Simulation summary

formula	method	remark	defect segregation energy with respect to bulk NiSi (negative = bound) [eV]
interstitial O hopping along the (110) twin boundary in MnP-type NiSi	GGA-PBEsol	not checked against measurements; some host atoms leave their sites in the lowest form	-0.68